HSE06 on r2SCAN geometries gives a Ga atom (neighbours O at 1.86, 1.90, 1.91 and 1.97 Å; nearest metal Ga at 2.79 Å; 1.82 Å from the defect) at an O vacancy with one H 3.0 Å away (charge 0; as H on metal; the missing O was bonded to 3 Ga; the metals nearest to the vacant site are Ga at 1.6 Å, Ga at 1.8 Å, Ga at 2.2 Å, Ga at 3.5 Å and Ga at 3.5 Å) in amorphous InGaO_x (In/Ga = 1/5) (remark: not checked against measurements; a learned potential made the glass; this method's Ga and In couplings were 30 to 70% too small in two measured radicals; the isotropic part lacks core polarization; this form is never the stable one in HSE06) an isotropic average Tr(A)/3 of the ⁶⁹Ga hyperfine tensor of 391 MHz, a ⁶⁹Ga hyperfine tensor eigenvalue closest to zero of 366 MHz, a principal ⁶⁹Ga hyperfine coupling constant of intermediate magnitude of 370 MHz and a ⁶⁹Ga hyperfine coupling A_zz (largest-magnitude principal value) of 438 MHz. LAK on r2SCAN geometries gives a Ga atom (neighbours O at 1.86, 1.90, 1.99 and 2.11 Å; nearest metal Ga at 2.92 Å; 1.92 Å from the defect) with the most spin in its sphere at an O vacancy with one H 3.1 Å away (charge 0; as H on metal; the missing O was bonded to 1 In and 2 Ga; the metals nearest to the vacant site are Ga at 1.9 Å, Ga at 2.2 Å, In at 2.2 Å, Ga at 2.6 Å and Ga at 3.5 Å) in amorphous InGaO_x (In/Ga = 1/1) (remark: not checked against measurements; a learned potential made the glass; it may ionize in a larger cell; the isotropic part lacks core polarization; this form is never the stable one in HSE06) an isotropic average Tr(A)/3 of the ⁶⁹Ga hyperfine tensor of 1961 MHz, a ⁶⁹Ga hyperfine tensor eigenvalue closest to zero of 1899 MHz, a principal ⁶⁹Ga hyperfine coupling constant of intermediate magnitude of 1903 MHz and a ⁶⁹Ga hyperfine coupling A_zz (largest-magnitude principal value) of 2080 MHz. LAK on r2SCAN geometries predicts that a Ga atom (neighbours O at 1.85, 1.88, 1.89, 1.97 and 2.04 Å; nearest metal Zn at 2.85 Å; 3.62 Å from the defect) at an O vacancy (charge +1; the missing O was bonded to 2 Ga and 1 Zn; nearest metals Ga at 1.6 Å, Zn at 1.8 Å, Ga at 3.1 Å, Zn at 3.3 Å and Ga at 3.5 Å) in amorphous GaZnO_x (Ga/Zn = 2/1) (remark: not checked against measurements; a learned potential made the glass; the isotropic part lacks core polarization; this form is never the stable one in HSE06) has an isotropic average Tr(A)/3 of the ⁶⁹Ga hyperfine tensor of 32.8 MHz, a ⁶⁹Ga hyperfine tensor eigenvalue closest to zero of 30.8 MHz, a principal ⁶⁹Ga hyperfine coupling constant of intermediate magnitude of 32.1 MHz and a ⁶⁹Ga hyperfine coupling A_zz (largest-magnitude principal value) of 35.6 MHz. HSE06 on r2SCAN geometries predicts that a Ga atom (neighbours O at 1.82, 1.92, 1.95, 2.00 and 2.02 Å; nearest metal Ga at 2.78 Å; 6.78 Å from the defect) at an O vacancy holding one H (charge 0; as H on metal; the missing O was bonded to 2 In, 1 Ga and 1 Zn; nearest metals Ga at 1.8 Å, Zn at 2.0 Å, In at 2.3 Å, In at 3.6 Å and In at 3.7 Å) in non-crystalline InGaZnO4 formed by cooling at 270 kelvin per picosecond (remark: not checked against measurements; a learned potential made the glass; this method's Ga and In couplings were 30 to 70% too small in two measured radicals; the isotropic part lacks core polarization; this form is never the stable one in HSE06) has an isotropic average Tr(A)/3 of the ⁶⁹Ga hyperfine tensor of 67.4 MHz, a ⁶⁹Ga hyperfine tensor eigenvalue closest to zero of 63.9 MHz, a principal ⁶⁹Ga hyperfine coupling constant of intermediate magnitude of 64.1 MHz and a ⁶⁹Ga hyperfine coupling A_zz (largest-magnitude principal value) of 74.3 MHz. HSE06 on r2SCAN geometries predicts that a Ga atom (neighbours O at 1.80, 1.83, 1.85 and 1.86 Å; nearest metal Ga at 3.12 Å; 4.22 Å from the defect) at an O vacancy holding one H (charge 0; as H on metal; the missing O was bonded to 3 Ga and 1 Zn; nearest metals Ga at 1.6 Å, Ga at 1.9 Å, Ga at 2.0 Å, Zn at 2.6 Å and Ga at 3.5 Å) in amorphous GaZnO_x (Ga/Zn = 5/1) (remark: not checked against measurements; a learned potential made the glass; this method's Ga and In couplings were 30 to 70% too small in two measured radicals; the isotropic part lacks core polarization; this form is never the stable one in HSE06) has an isotropic average Tr(A)/3 of the ⁶⁹Ga hyperfine tensor of 93.0 MHz, a ⁶⁹Ga hyperfine tensor eigenvalue closest to zero of 90.0 MHz, a principal ⁶⁹Ga hyperfine coupling constant of intermediate magnitude of 91.0 MHz and a ⁶⁹Ga hyperfine coupling A_zz (largest-magnitude principal value) of 99.0 MHz. HSE06 on r2SCAN geometries predicts that a Ga atom (neighbours O at 1.86, 1.89, 1.93 and 2.17 Å; H at 1.65 Å; nearest metal Ga at 3.16 Å; 1.65 Å from the defect) at an O vacancy holding one H (charge 0; as H on metal; the missing O was bonded to 2 In and 2 Ga; nearest metals Ga at 2.0 Å, Ga at 2.0 Å, In at 2.5 Å, In at 2.5 Å and In at 3.5 Å) in amorphous In-Ga-Zn oxide (In:Ga:Zn = 2:3:1) (remark: not checked against measurements; a learned potential made the glass; this method's Ga and In couplings were 30 to 70% too small in two measured radicals; the isotropic part lacks core polarization; this form is never the stable one in HSE06) has an isotropic average Tr(A)/3 of the ⁶⁹Ga hyperfine tensor of 291 MHz, a ⁶⁹Ga hyperfine tensor eigenvalue closest to zero of 277 MHz, a principal ⁶⁹Ga hyperfine coupling constant of intermediate magnitude of 278 MHz and a ⁶⁹Ga hyperfine coupling A_zz (largest-magnitude principal value) of 318 MHz.